First-principles data

PBE predicts that the (11-20) surface of CdHgSeTe in P3m1 (4.6 Å film) has an electron affinity of 3.81 eV.
r2SCAN+D3(BJ)-ATM predicts that a (1 0 0)-oriented surface of Li2 Mg1 O4 Zr1 in I-4m2, No. 119 (8.4 Å film) has an electron affinity of 1.17 eV.
SCAN gives a (1 0 0)-oriented surface of Al3 P1 Sb2 in Cmc21, No. 36 (12.5 Å film) an electron affinity of 3.93 eV.
In the lab, HgTe (F-43m) shows an electron affinity of 5.5 eV. PBE predicts that a (1 1 0)-oriented surface of HgTe (mercuric telluride) in F-43m, No. 216 (13.8 Å film) has an electron affinity of 4.44 eV.
PBE+D3 gives an atomically thin sheet of Bi5 Sb1 Se1 Te8 in Cm, No. 8 (2 layers) an electron affinity of 4.36 eV.
PBEsol predicts that a (0 1 0)-oriented surface of As4 Ga3 In3 Sb2 in Cm, No. 8 (19.2 Å film) has an electron affinity of 4.27 eV.
PBEsol predicts that a (0 1 0)-oriented surface of Ga2 In1 Sb3 in Cm, No. 8 (13.5 Å film) has an electron affinity of 3.84 eV.
PBE gives a (11-20)-oriented surface of As2 Ga1 In2 Sb1 in P3m1, No. 156 (4.4 Å film) an electron affinity of 3.73 eV.